wurtzite aluminium nitride, Hf<sub>Al</sub>–Ca<sub>Al</sub> complex, charge +1, spin 1/2, about C1 symmetry, nucleus: N with 4 Al at 1.85 to 1.90 Å, 2.76 Å from the atom with the most spin by HSE06 => ¹⁴N A-tensor eigenvalue of smallest magnitude 0.70 MHz, principal component of A(¹⁴N) with the second-largest magnitude 0.72 MHz, principal ¹⁴N hyperfine coupling constant of largest magnitude 12.1 MHz, core-polarization contribution to the ¹⁴N isotropic hyperfine coupling constant -3.63 MHz
h-boron nitride (P6<sub>3</sub>/mmc, hexagonal), V<sub>B</sub>, at the measured lattice, charge 0, spin 1/2, about C2v symmetry, nucleus: N with 2 B at 1.41 Å, 2.76 Å from the atom with the most spin by HSE06 (remark: may be spin-contaminated) => ¹⁴N A-tensor eigenvalue of smallest magnitude -23.7 MHz, principal component of A(¹⁴N) with the second-largest magnitude -28.0 MHz, principal ¹⁴N hyperfine coupling constant of largest magnitude -134 MHz, core-polarization contribution to the ¹⁴N isotropic hyperfine coupling constant 36.3 MHz